Calculated properties

Crystal & Space group & System & Functional & Remark & Result \\
\hline
Pt5TiV4 & P4/mmm & - & MACE-MPA-0 (machine-learned potential) & - & incompressibility 234 GPa \\
Al3Co8Ga4Mn & Pm-3m & - & DFT (PBEsol) & - & formation energy -0.4 eV atom⁻¹ \\
AgIn3Ir2Y3 & P31m & - & rev-vdW-DF2 & - & DOS within ~0.4 eV of EF 0.613 states/eV per atom \\
CaLaZn & I4mm & (100) surface, 7.2 Å film & hybrid DFT (HSE06) & - & work function 2.9 eV \\
PdRhSc2 & Immm & - & hybrid DFT (HSE06) & - & DOS within ~0.4 eV of EF 0.461 states/eV per atom \\
Mn3Rh & Pm-3m & (111) surface, 8.2 Å film & hybrid DFT (HSE06) & doubtful: it includes the strain energy of another functional's geometry & specific surface energy 2.4 J m⁻² \\
AlAuHfNi & P-3m1 & - & HISS & - & DOS within ~0.2 eV of EF 0.340 states/eV per atom \\
ordered In0.8Al0.2As0.6Sb0.4 & R3m & - & DFT (r2SCAN) & - & lattice parameter a 4.383 Å; unit cell dimension c 53.98 Å; crystal density 5.294 g/cm3; average nearest-neighbour interatomic distance 2.655 Å; shortest interatomic contact 2.617 Å \\
Al4IrNi2Rh & R-3m & (11-20) surface, 4.2 Å film & vdW-DF2 & - & work function 5.0 eV \\
Sc5Si3 & P63/mcm & Bi substituting for Si, 1 in 12 & PET-OMat-S (machine-learned potential) & - & substitution energy 0.8 eV \\
C5Ta3Ti2 & R-3m & point defect Nb_Ti, 16.7% Nb & DFT (r2SCAN) & - & DOS within ~0.4 eV of EF 0.282 states/eV per atom \\
Se2SnZn & P63mc & ultrathin sheet, 1 layer & rVV10 & doubtful & electron affinity 5.0 eV \\
AgAu2Pd7Sn2 & Cm & - & hybrid DFT (HSE06) & - & calculated band gap Eg 0.0 eV \\
GaIn6SeTe6 & Cm & neutral point defect Ga_Te (site 1 of 6), 42-atom cell, from the pure elements & MACE-MPA-0 (machine-learned potential) & - & E_f 0.5 eV \\
Ca3Cu7MgZn & R-3m & - & DFT (r2SCAN) & - & DOS within ~0.4 eV of EF 0.464 states/eV per atom \\
AlCuLaSi2 & I-4m2 & - & DFT (PBEsol) & without LO-TO splitting & highest phonon wavenumber at q = 0 (without LO–TO splitting) 378 cm^-1 \\